Computed values

Crystal, Case, Method, Remark, Result
"bare CoSi2(111), ending in a Si-Co-Si trilayer", "S atom (bonded to 2 Si and Co of the surface) of reacted COS (split into CO (on Co) and S (on Co and Si)), coverage 0.91 per nm²", PBEsol ΔSCF on r2SCAN+rVV10 geometries, not checked against measurements; other products may be lower, "chemical shift of the sulfur 2p3/2 binding energy relative to sulfur bonded to carbon in COS vapour, corrected by adding the work function of the adsorbate-free surface -4.09 eV"
a-SiO2 (4.1 OH/nm²), "S atom (in a molecule with no bond to the surface; bonded to H and C; accepting 2 H bonds from O) of intact adsorbed BuSH, surface coverage 0.69 nm⁻²", HSE06 ΔSCF on r2SCAN+rVV10 geometries, "not checked against measurements; one small patch, and a learned potential made the glass; the surface is metastable, as it has a lower form", core-level S 2p3/2 binding-energy shift (relative to S bonded to H and C in gaseous BuSH) 0.53 eV
a-HfO2 (6.7 OH/nm²), "S atom (in CH3O3S; bonded to 3 O and C) of reacted MeSO3H (split into CH3O3S (on Hf) and H (on O)), surface coverage 0.84 nm⁻²", PBEsol ΔSCF on r2SCAN+rVV10 geometries, "not checked against measurements; one small patch, and a learned potential made the glass; other products may be lower", S 2p3/2 core-level shift relative to S bonded to 3 O and C in gas-phase MeSO3H -2.16 eV
clean Cu(111), "S atom (bonded to H and C, and to Cu of the surface) of intact adsorbed MeSH, surface coverage 1.14 nm⁻²", RPBE ΔSCF on r2SCAN+rVV10 geometries, not checked against measurements, "core-level S 2p3/2 binding-energy shift (relative to S bonded to H and C in gaseous MeSH, after adding the adsorbate-free surface's work function) -1.08 eV"
"Mo(110), with half a layer of O in threefold hollows (2×1)", "S atom (in CH3S; bonded to C, and to 3 Mo of the surface) of reacted MeSH (split into CH3S (on Mo) and H (on Mo)), coverage 0.89 per nm²", r2SCAN ΔSCF on r2SCAN+rVV10 geometries, not checked against measurements; other products may be lower, "core-level S 2p3/2 binding-energy shift (relative to S bonded to H and C in gaseous MeSH, after adding the adsorbate-free surface's work function) -2.07 eV; initial-state part of the S 2p3/2 shift (relative to S bonded to H and C in gaseous MeSH, after adding the adsorbate-free surface's work function) 1.73 eV; final-state (screening) part of the S 2p3/2 shift (relative to S bonded to H and C in gaseous MeSH, after adding the adsorbate-free surface's work function) -3.80 eV"
a-Al2O3 (7.2 OH/nm²), "S atom (bonded to H and C, and to Al of the surface) of intact adsorbed MeSH, surface coverage 0.90 nm⁻²", r2SCAN ΔSCF on r2SCAN+rVV10 geometries, "not checked against measurements; one small patch, and a learned potential made the glass; the surface is metastable, as it has a lower form", core-level S 2p3/2 binding-energy shift (relative to S bonded to H and C in gaseous MeSH) 0.16 eV; initial-state part of the S 2p3/2 shift (relative to S bonded to H and C in gaseous MeSH) 1.32 eV; final-state (screening) part of the S 2p3/2 shift (relative to S bonded to H and C in gaseous MeSH) -1.16 eV
clean Ru(0001), "S atom (in C4H9S; bonded to C, and to 3 Ru of the surface) of reacted BuSH (split into C4H9S (on Ru) and H (on Ru)), surface coverage 0.99 nm⁻²", r2SCAN ΔSCF on r2SCAN+rVV10 geometries, not checked against measurements; other products may be lower, "core-level S 2p3/2 binding-energy shift (relative to S bonded to H and C in gaseous BuSH, after adding the adsorbate-free surface's work function) -1.24 eV; initial-state part of the S 2p3/2 shift (relative to S bonded to H and C in gaseous BuSH, after adding the adsorbate-free surface's work function) 2.47 eV; final-state (screening) part of the S 2p3/2 shift (relative to S bonded to H and C in gaseous BuSH, after adding the adsorbate-free surface's work function) -3.71 eV"
H-covered Si(100)-p(2×1) with all dimers doubly occupied (one H per dimer Si), "S atom (in F2S; bonded to 2 F, and to 2 Si of the surface) of reacted SF4 (split into F2S (on Si) and 2 × F (on Si)), surface coverage 0.85 nm⁻²", HSE06 ΔSCF on r2SCAN+rVV10 geometries, "not checked against measurements; other products may be lower; less sure, as electrons probably drifted into a level that the hole pulls down", S 2p3/2 BE shift from S with 4 bonded F neighbors in SF4 vapor -8.56 eV